{"compound": "NaBiS2", "space_group": "#166", "system": "on the lattice of CuBiS2", "method": "PBEsol", "remark": "without LO-TO splitting", "highest optical phonon frequency at Γ [1/cm]": 527}
{"compound": "ordered Mg0.5Hg0.5Se", "space_group": "#122", "system": "+2% uniaxial strain along [001], other dimensions held", "method": "PBEsol", "remark": "without LO-TO splitting", "highest optical phonon frequency at Γ [1/cm]": 277}